DFT results

Within optPBE-vdW, Si substituting for C in orthorhombic Mo2C (1 out of 8) is found to have a DOS within ~0.4 eV of EF of 0.638 states/eV per atom. The (100) surface of Au3AgIn5 (I-4m2) (9.2 Å film) was studied in r2SCAN, where its average nearest-neighbor distance ⟨dNN⟩ equals 2.782 Å, its film thickness measured between the outermost atomic centers equals 7.793 Å and its minimum nearest-neighbour distance equals 2.722 Å. Within PBEsol, a (100)-oriented surface of Ca2Pb intermetallic (Pnma, #62) (film 11.0 angstroms in thickness) is found to have an electron affinity of 2.52 eV. A neutral S-on-Sb antisite (site 3 of 3) in a sheet of Sb6STe8 (30-atom cell, from the pure elements) was studied in LDA (remark: doubtful: it includes the strain energy of another functional's geometry), where its formation energy equals 1.61 eV. La2Pd2ZnSn (Pmc21) was studied in r2SCAN, where its density equals 8.073 g/cm³, its average nearest-neighbor distance ⟨dNN⟩ equals 2.804 Å, its a equals 4.621 Å, its b-axis lattice constant equals 8.060 Å, its cell parameter along the c axis equals 7.453 Å and its mean Zn–neighbor distance (4 nearest neighbors) equals 2.768 Å. The (010) surface of PtNiZn3 (C2/c) (13.6 Å film) was studied in r²SCAN+rVV10, where its theoretical bandgap energy equals 0.00 eV. Within HSE06, francium potassium chloride (FrKCl2) (R-3m, #166) is found to have an E_form of -2.03 eV per atom. Within r²SCAN+rVV10, a (010)-oriented surface of barium copper chromium telluride (BaCuCrTe3) (P21/m, #11) (film 8.4 angstroms in thickness) is found to have a net magnetization of 0.50 μ_B/atom. A (001)-oriented surface of calcium rhodium fluoride (Ca2RhF8) (C2/m, #12) (film 12.7 angstroms in thickness) was studied in HSE12s, where its theoretical bandgap energy equals 2.63 eV. Within HSE06, Mn2FePdNi2 (P4mm) is found to have a theoretical bandgap energy of 0.00 eV. The (001) surface of CdHfF6 (Fm-3m) (4.2 Å film) was studied in HSE06, where its average nearest-neighbor distance ⟨dNN⟩ equals 2.030 Å, its film thickness measured between the outermost atomic centers equals 3.873 Å and its minimum nearest-neighbour distance equals 1.937 Å. Within LDA, a two-dimensional structure of In3SeF7 (P3m1, #156) (1-layer slab) (remark: doubtful) is found to have a VBM depth below vacuum of 7.75 eV. Zn substituting for Hg in ordered Mg0.75Hg0.25Se (Pmn21, #31) (1 out of 4) was studied in r²SCAN+D3(BJ)-ATM, where its substitution energy equals -1.12 eV. Within r2SCAN, a neutral Cu-on-Zn antisite in Cu2ZnGaTe4 (I-42m) (32-atom cell) is found to have a DOS within ~0.4 eV of EF of 0.465 states/eV per atom. Within HSEsol, a (100)-oriented surface of lead tin telluride (Pb4SnTe5) (I4/mmm, #139) (film 9.1 angstroms in thickness) is found to have a VBM depth below vacuum of 4.84 eV. scandium zirconium silicide (ScZrSi) (P4/nmm, #129) was studied in MACE-MPA-0 (machine-learned potential), where its cell volume per atom equals 19.9 Å3/atom. The (0001) surface of hexagonal LaBr3 (P63/m) (6.7 Å film) was studied in MACE-MPA-0+D3(BJ) (machine-learned potential), where its surface energy σ equals 0.49 J/m^2. Within r2SCAN, the (101) surface of HfAgGe2 (P4/nmm) (3.6 Å film) is found to have a surface energy σ of 1.41 J/m^2. Mo substituting for Cr in CrPO5 (Cc) (1 in 4) was studied in r²SCAN+rVV10 (remark: doubtful: it includes the strain energy of another functional's geometry), where its substitution energy equals -1.24 eV. A (10-11)-oriented surface of calcium zinc antimonide (CaZn2Sb2) (P-3m1, #164) (film 6.8 angstroms in thickness) was studied in r2SCAN, where its average nearest-neighbor distance ⟨dNN⟩ equals 2.726 Å, its film thickness measured between the outermost atomic centers equals 4.176 Å and its minimum nearest-neighbour distance equals 2.579 Å. A (110)-oriented surface of Y2CoAg intermetallic (P4/mmm, #123) (film 4.7 angstroms in thickness) was studied in HSE06, where its DOS within ~0.2 eV of EF equals 0.660 states/eV per atom, its spin polarisation near the Fermi level equals 0.20 % and its largest local magnetic moment (spin contribution) equals 1.735 μB. A (010)-oriented surface of Ti6RuCu5 intermetallic (Cmm2, #35) (film 13.1 angstroms in thickness) was studied in r2SCAN, where its average nearest-neighbor distance ⟨dNN⟩ equals 2.509 Å, its film thickness measured between the outermost atomic centers equals 11.00 Å and its minimum nearest-neighbour distance equals 2.336 Å. Within HSE03, a (110)-oriented surface of magnesium cadmium nitride (Mg2CdN2) (I4/mmm, #139) (film 4.4 angstroms in thickness) is found to have a theoretical direct band gap of 1.274 eV. Ga7P4AsSb2 (Cm, #8) was studied in PBEsol (remark: doubtful: it relaxed to a cell whose proportions differ from the given one's by over 8%), where its theoretical largest energy gap near the Fermi level equals 0.356 eV and its theoretical HOMO-LUMO gap equals 0.356 eV.